Crystal & Space group & Case & Functional & Remark & IP [eV] & measured \\
\hline
TiAsCl & P3m1, No. 156 & free-standing 2D crystal, 1 monolayer & DFT-PBEsol & doubtful & 5.14 & - \\
Pt2GeCO2 & Pc & (010) surface, 10.8 Å film & DFT-PBE & - & 6.16 & - \\
MgZn$_3$O$_4$(010) surface & Cm, No. 8 & slab thickness = 4.9 Å & DFT (LDA) & - & 6.10 & - \\
zinc-blende SnGe(110) surface & - & 6.6-Å-thick slab passivated with hydrogen & DFT-PBEsol & - & 4.61 & - \\
ScSbSe$_2$Te & R3m, No. 160 & free-standing 2D crystal, 1 monolayer & DFT (LDA) & doubtful & 6.14 & - \\
In$_2$GaSb$_3$(11$\bar{2}$0) surface & P3m1, No. 156 & slab thickness = 4.5 Å & DFT (r2SCAN) & - & 5.01 & - \\
MgCdZn$_2$O$_4$(010) surface & Amm2, No. 38 & slab thickness = 8.0 Å & HSEsol & - & 5.62 & - \\
InSbS$_2$Te & - & free-standing 2D crystal & PBE+D3 & doubtful & 6.13 & - \\
TiO$_2$(10$\bar{1}$1) surface & P3$_2$21, No. 154 & slab thickness = 3.9 Å & r²SCAN+rVV10 & - & 7.78 & TiO2 (anatase, I41/amd): ionisation energy = 7.3 eV (valence band maximum relative to vacuum) \\
LiPS$_3$(110) surface & C2/m, No. 12 & slab thickness = 5.6 Å & vdW-DF2 & - & 6.42 & - \\
GaAlP$_2$(11$\bar{2}$0) surface & R3m, No. 160 & slab thickness = 3.9 Å & HSE06@PBE & - & 6.31 & - \\
SnPtTeSSe$_2$ & - & free-standing 2D crystal & DFT (r2SCAN) & doubtful & 5.64 & - \\
quartz-type GeO$_2$(0001) surface & - & slab thickness = 19.0 Å & DFT (r2SCAN) & - & 8.73 & - \\
Bi$_2$Sb$_2$S$_3$Te$_3$ & Cm, No. 8 & free-standing 2D crystal, 1 monolayer & DFT (LDA) & - & 5.42 & - \\
Mo$_2$STe$_3$ & Pmc2$_1$, No. 26 & free-standing 2D crystal, 1 monolayer & rev-vdW-DF2 & doubtful & 4.92 & - \\
wurtzite AlP(11$\bar{2}$0) surface & - & slab thickness = 17.4 Å & DFT (r2SCAN) & - & 5.91 & - \\
Si(001) surface & C2/m, No. 12 & 17.3-Å-thick slab passivated with hydrogen & HSE06@PBE & - & 5.15 & - \\
CaHgF$_2$I$_2$(11$\bar{2}$0) surface & R$\bar{3}$m, No. 166 & slab thickness = 7.8 Å & DFT-PBEsol & - & 6.27 & - \\
wurtzite InN & P63mc & (10-10) surface, 15.3 Å film & r²SCAN+D3(BJ)-ATM & - & 5.22 & - \\
stishovite (SiO$_2$) & - & (001) slab, slab thickness = 4.0 Å & PBE+D3(BJ) & - & 7.01 & SiO2 (amorphous): ionisation energy = 9.4 eV \\
Si$_2$N$_2$O(010) surface & Cmc2$_1$, No. 36 & slab thickness = 5.5 Å & DFT (LDA) & - & 6.59 & - \\
InScAl2O6 & P21/c & (010) surface, 10.3 Å film & r²SCAN+rVV10 & - & 6.29 & - \\
Ba2CaF6 & P-3m1 & (11-20) surface, 8.5 Å film & HSE06@PBE & - & 8.27 & - \\
GaN(10$\bar{1}$0) surface & - & slab thickness = 5.6 Å & optB88-vdW & - & 5.86 & GaN (P63mc): ionisation energy = 7.5 eV (p-type; sum of electron affinity and band gap) \\